{"formula": "an O vacancy with 2 N in place of 2 O beside it near the interface of amorphous Al2O3 on monolayer MoS2", "case": "1.5 Å into the amorphous Al2O3 from interface 1", "xc": "r2SCAN+rVV10", "remark": "one site in one model; includes a wider rearrangement of the stack; its depth differs with its charge; the same calculation in HSE06 missed its lab check", "+3/+1 transition energy above the valence-band top of single-layer MoS2 [eV]": 0.23}
{"formula": "S_O substitutional defect near the interface of amorphous HfO2 on 1L MoS2", "case": "z = 0.9 Å into a-HfO2 (z = 0 at interface 2), bonding neighbors: 3 Hf", "xc": "HSE06+D3(BJ)", "remark": "one site in one model; a nearby site is lower; a lower state of another sort isn't counted; includes a wider rearrangement of the stack; this method missed its lab check", "+2/0 transition energy above the valence-band top of single-layer MoS2 [eV]": 1.53, "(+2/0) defect level below E_C of 1L MoS2 [eV]": 0.59, "(+2/0) charge transition level above the VBM of amorphous HfO2 [eV]": 2.44, "E_C − E_t (+2/0, a-HfO2) [eV]": 3.11}